Computed values

At the r2SCAN level, an O atom (bonded to 3 In; 3.84 Å from the defect) at an O vacancy (charge 0; the missing O was bonded to 2 In and 1 Ga; nearest metals Ga at 1.5 Å, In at 1.8 Å, In at 2.3 Å, Ga at 3.4 Å and Ga at 3.4 Å) in amorphous oxide of In and Ga in the atomic ratio 1:2 (remark: such values missed their lab check; a learned potential made the glass) shows a quadrupole coupling C_Q of ¹⁷O of 5.67 MHz and a field-gradient asymmetry η of 0.65.
According to r2SCAN+rVV10, Sc,H-codoped t-Hf$_{0.5}$Zr$_{0.5}$O$_2$ (P42/nmc) with 6.25% Sc on the cation sublattice and 3.12% H on the anion sublattice (cell and ions relaxed to zero stress, single Hf$_{15}$Zr$_{15}$Sc$_2$O$_{62}$H$_2$ SQS cell) has a volume per cation site of 33.11 Å³.
At the HSE06 level, an Ag dopant on a Zn site paired with Li at an interstitial site (Ag$_{\mathrm{Zn}}$–Li$_{\mathrm{i}}$) in wurtzite zinc(II) oxide (charge +1, spin 1/2, about Cs symmetry, nucleus: O with 4 Zn at 1.94 to 1.98 Å, 4.55 Å from the atom with the most spin) shows a principal ¹⁷O hyperfine value (smallest in size) of 0.05 MHz, a principal ¹⁷O hyperfine value (middle in size) of 0.05 MHz, a principal ¹⁷O hyperfine value (largest in size) of -5.63 MHz and a core-polarization part of the isotropic ¹⁷O hyperfine coupling of 1.55 MHz.
According to HSE06 on r2SCAN+rVV10 geometries, Tm-doped, O-deficient tetragonal Hf$_{0.5}$Zr$_{0.5}$O$_2$ (P42/nmc) with Tm on 12.5% of cation sites and compensating vacancies on 3.12% of O sites (cell and ions relaxed to zero stress, single Hf$_{14}$Zr$_{14}$Tm$_4$O$_{62}$ SQS cell) (remark: the same calculation in r2SCAN+rVV10 missed its lab check) has an energy relative to the polar Pca21 phase of -11.3 meV per formula unit.
At the rev-vdW-DF2//r2SCAN+rVV10 level, the ligand transfer F* + AlCl3 → Cl* + AlFCl2, which hands Cl to a top Mg atom (originally bonded to 5 F) on MgF2(110) (1.58 nm² cell) (remark: not checked against measurements) shows an energy of the most strongly bound state found (relative to the separated reactants) of -2.21 eV.
According to r2SCAN, an O atom (of a hydroxyl; neighbours Ga at 2.15 Å (which has 5 O), In at 2.16 Å (5 O), In at 2.35 Å (6 O); H at 0.979 Å; 0.98 Å from the defect) at interstitial H (charge +1; as a hydroxyl; nearest metals Ga at 2.5 Å, In at 2.6 Å, In at 2.9 Å, Ga at 3.1 Å and Ga at 3.2 Å) in amorphous In-Ga oxide (In:Ga = 1:1) (remark: such values missed their lab check; a learned potential made the glass) has a quadrupole coupling C_Q of ¹⁷O of -5.94 MHz and a field-gradient asymmetry η of 0.80.
According to RPBE, Zn diffusion along the Σ3 (111)[1-10] symmetric tilt grain boundary in bcc Mo (remark: the same calculation in r2SCAN missed its lab check) has a segregation energy from its most stable site in bulk Mo (negative if bound) of -0.45 eV.
According to rev-vdW-DF2//r2SCAN+rVV10, the reaction O-AlMe2* + H2O → O-AlMe(OH)* + CH4 (co-reactant's ligand exchange; following O-H* + AlMe3 → O-AlMe2* + CH4; the grafted Al is bonded to one O and one OH of the surface) on hydroxylated monoclinic HfO2(-111), with 2.3 terminal OH and 2.3 bridging OH per nm² (1.31 nm² cell) (remark: not checked against measurements) has an adsorption energy before reaction (negative if bound) of -1.28 eV, a reaction energy (from the separated reactants to the separated products) of -2.23 eV, a reaction energy (from the separated reactants to the adsorbed products, before desorption) of -2.45 eV and a desorption energy of the gaseous product of 0.22 eV.
At the PBEsol ΔSCF on r2SCAN+rVV10 geometries level, a C atom (in C2H6N; bonded to 3 H and N; one of 2 alike) of reacted Sn(NMe2)4 (split into C6H18FN3Sn (with F from the slab, with no bond to the surface) and C2H6N (on Si)) on F/Si(100)-(2×1) (1 ML, one F per dimer atom) (coverage = 0.85/nm2) (remark: its lab check passed, but had no case like this; other products may be lower) shows a core-level C 1s binding energy (from the vacuum level of the adsorbate-free surface, calibrated to one measured line) of 291.07 eV.
At the DD-PBE0 on HSE06 geometries level, a Cd dopant on a Ga site paired with a P dopant on a N site (Cd$_{\mathrm{Ga}}$–P$_{\mathrm{N}}$) in wurtzite gallium(III) nitride in P6$_3$mc (charge 0, spin 1/2, about Cs symmetry, nucleus: N with 3 Ga at 1.90 to 1.92 Å and 1 Cd at 2.13 Å, 3.46 Å from the atom with the most spin, mean of 3 alike) shows an isotropic ¹⁴N hyperfine coupling a of 4.12 MHz, an axial ¹⁴N hyperfine coupling b (A∥ = a + 2b) of 3.83 MHz, a quadrupole coupling eQVzz/h of ¹⁴N of -0.58 MHz and a net spin on the atom (in its Voronoi cell) of 0.070 electrons.
According to HSE06 on r2SCAN geometries, an O atom (bonded to 1 In and 3 Zn; 3.27 Å from the defect) at interstitial H (charge -1; as a hydroxyl; nearest metals Zn at 2.4 Å, Zn at 2.7 Å, Zn at 2.7 Å, In at 2.8 Å and In at 2.9 Å) in amorphous oxide of In and Zn in the atomic ratio 1:3 (remark: such values missed their lab check; a learned potential made the glass; it may ionize in a larger cell; metals trap two of the electrons, and in HSE06 such forms are almost never as stable as charge +1; includes a lasting rearrangement of the glass) has a quadrupole coupling C_Q of ¹⁷O of 2.31 MHz.
At the r2SCAN ΔSCF on r2SCAN+rVV10 geometries level, a C atom (in C6H6N; bonded to N and 2 C) of reacted aniline (split into C6H6N (on Si) and H (on N)) on pristine (10$\bar{1}$0) facet of β-phase Si$_3$N$_4$ (coverage = 0.76/nm2) (remark: not checked against measurements; other products may be lower; less sure, as electrons probably drifted into a level that the hole pulls down) shows a core-level C 1s binding-energy shift (relative to C bonded to N and 2 C in gaseous aniline) of 0.97 eV and a final-state (screening) part of the C 1s shift (relative to C bonded to N and 2 C in gaseous aniline) of -1.62 eV.
According to rev-vdW-DF2 with HSE06 band edges, a Rh dopant on a Zr site (Rh$_{\mathrm{Zr}}$) in ordered Hf$_{0.5}$Zr$_{0.5}$O$_2$ in P2$_1$ (ordered alloy, chemical potentials referenced to the elemental phases) (remark: not checked against measurements) has a formation energy with Fermi level in mid gap of 9.02 eV and a most stable charge with Fermi level in mid gap of -1 e.
At the HSE06 level, a Ta dopant on a Mo site paired with H at an interstitial site (Ta$_{\mathrm{Mo}}$–H$_{\mathrm{i}}$) in 2H-molybdenum disulphide in P6$_3$/mmc (2H polytype, at the measured lattice, charge 0, C2v symmetry, local vibrational mode: the 3rd highest of 4) shows a harmonic wavenumber of 704 cm-1.
According to r2SCAN+rVV10//rev-vdW-DF2, the reaction Rh(acac)(cod)* → Rh(cod)* + acac* on Rh(111) precovered with 5.7 NH per nm² (1.57 nm² cell, acac: acetylacetonate, cod: 1,5-cyclooctadiene) (remark: the same calculation in rev-vdW-DF2 missed its lab check on clean surfaces' barriers; any barrier to entering the layer is left out; the slab's lower magnetic state isn't used) has an energy of the transition state relative to the gas-phase reactant of -0.87 eV.
According to one-shot HSE06 on r2SCAN+rVV10 orbitals and geometries, an unsupported ultrathin film of rutile-phase TiO$_2$ (P42/mnm) consisting of 6 cation planes parallel to (110) (p(2×1), clean surfaces, 1 Zr on Ti sites per 38 Å², dopants one cation layer below the surface) (remark: the same calculation in r2SCAN+rVV10 missed its lab check) has a segregation energy from the film's middle (negative if favorable) of -0.045 eV per Zr.
According to PBEsol, cleavage through a sheet of interstitial O in the (0001) plane of Co in P63/mmc (4.78 O per nm² or 1 per 4 primitive cells of the plane, neutral cell, cut between atomic planes 1.98 Å apart) (remark: not checked against measurements) has a change in the rigid work of separation per O atom (from the pure crystal's) of -2.43 eV, a peak traction (in rigid separation) of 26.7 GPa and a relative change in the peak traction (from the pure crystal's) of -26.5 %.
At the r2SCAN molecular dynamics level, one impact of a neutral 5 eV H atom on clean MgO(100) surface (incident along the normal, on a line that passes 1.09 Å from O at the top and 1.11 Å from Mg at the top, slab at 0 K) (remark: not checked against measurements; one trajectory, not a mean) shows a relaxed depth of the H that stays (below the host's highest atom, negative above it) of 1.2 Å, a number of the slab's bonds left broken (between the atoms that remain, after relaxing) of 1 and a number of new bonds in the slab (between the atoms that remain, after relaxing) of 0.00.
At the PBEsol level, the band of the bend of OH bonded to Si (the 2nd highest in wavenumber of 3 such; one mode per cell) at the reacting site after the step O-H* + Mo(NtBu)2(NMe2)2 → O-Mo(NtBu)2(NMe2)* + HNMe2 on (101) surface of α-cristobalite SiO$_2$ with 4.9 Q³ silanols/nm² (lateral cell size 1.6 nm²) (remark: not checked against measurements; the product may have lower forms; rough, from few k-points) shows an infrared intensity (per cell, summed over both in-plane directions) of 56 km/mol.
At the ωB97M-V/SMD//B3LYP-D4 level, aqueous-phase Si–H scission by OH⁻ in the Si(SiH$_3$)$_3$-H cluster model of Si (1 M etchant, 6 more waters treated explicitly, associative channel) (remark: this method missed its lab check) shows a gas-phase electronic part of the Gibbs energy barrier at 25 °C of 0.9 kJ/mol, a continuum solvation part of the Gibbs energy barrier at 25 °C of 35.1 kJ/mol, a zero-point part of the Gibbs energy barrier at 25 °C of -8.6 kJ/mol, a thermal enthalpy part of the Gibbs energy barrier at 25 °C of 2.2 kJ/mol and an entropic (-TΔS) part of the Gibbs energy barrier at 25 °C of 49.2 kJ/mol.
According to a mean-field microkinetic model on rev-vdW-DF2 (worse than guessing on published processes), thermal ALD of W on W(110) from WH2Cp2, then O2, then NH3 (doses: 10 Pa for 2 s then 100 Pa for 10 s then 100 Pa for 10 s, with 5 s purges) (remark: this model missed its lab check; the precursor already loosens a ligand as it lands; the model has no sink for the precursor's carbon, so any that stays limits growth; saturation is unsure, as dense layers rebuild the surface; no growth of W, with solid W17O47 favoured; that may be false, as this functional puts deposition too far uphill) has a net W growth per cycle (100 °C) of 0.00 atoms/nm² and a net W growth per cycle (200 °C) of 0.00 atoms/nm².
According to r2SCAN+rVV10, t-phase HfO$_2$ (space group P42/nmc) with 6.25 cation% Sr and 6.25 cation% W (cell and ions relaxed to zero stress, single Hf$_{28}$Sr$_2$W$_2$O$_{64}$ SQS cell) (remark: the tetragonal cell is distorted, and is tetragonal only on average) has an effective coordination number of Sr of 7.8, a mean bond length of Sr of 2.438 Å, an effective coordination number of Hf of 6.7, a mean bond length of Hf of 2.137 Å, an effective coordination number of W of 4.6 and a mean bond length of W of 1.854 Å.
According to r2SCAN with semicore states, an O atom (bonded to 3 Ga at 1.82 to 1.99 Å) (the lower in coupling of 2 such) in am-Ga$_2$O$_3$ (quenched structure 8, no defects) (remark: such values missed their lab check; a learned potential made the glass) has a quadrupole coupling C_Q of ¹⁷O of 5.10 MHz.
According to ωB97M-V//ωB97X-D3(BJ), the protolytic elimination of CH$_3$OH from Si(OCH$_3$)$_4$ + PH$_3$ to form CH$_3$OSi(OCH$_3$)(PH$_2$)OCH$_3$ in the gas phase has a reaction enthalpy at 298 K of 107.9 kJ/mol, a Gibbs energy of reaction at 100 °C and 1 bar of 97.0 kJ/mol, a Gibbs energy of reaction at 200 °C and 1 bar of 93.5 kJ/mol, a Gibbs energy of reaction at 300 °C and 1 bar of 89.8 kJ/mol and a Gibbs energy of reaction at 400 °C and 1 bar of 86.1 kJ/mol.